{"formula": "freestanding (100)-oriented Hf0.5Zr0.5O2 thin film 6 cation layers thick, cut from the ferroelectric orthorhombic Pca2_1 phase", "case": "polar axis along c, alternating Hf and Zr planes, 2 H2O adsorbed per 26 Å² surface cell on each side", "xc": "r2SCAN+rVV10", "remark": "not checked against measurements", "change from the bulk in the spacing between cation layers 3 and 4 (counted from the polarization's positive face) [%]": 0.2, "change from the bulk in the spacing between cation layers 4 and 5 (counted from the polarization's positive face) [%]": 0.2, "change from the bulk in the spacing between cation layers 5 and 6 (counted from the polarization's positive face) [%]": 0.9}